First-principles data

We ran HSE06 ΔSCF on r2SCAN+rVV10 geometries on a Hf atom (in Cl3Hf; bonded to 3 Cl, and to Si of the surface) of the adsorbed product of the step Si-H* + HfCl4 → Si-HfCl3* + HCl on hydrogen-terminated silicon (111) with one hydrogen atom on each outermost silicon atom (coverage 0.87 per nm²) (remark: its lab check passed, but had no case like this; its calibration, in a metal, may not carry over; the product may have lower forms; less sure, as electrons probably drifted into a level that the hole pulls down; less sure for a transition metal in a compound) and found that its BE(Hf 4f7/2) relative to E$_{vac}$ of the surface prior to adsorption (single-line experimental calibration) is 21.80 eV.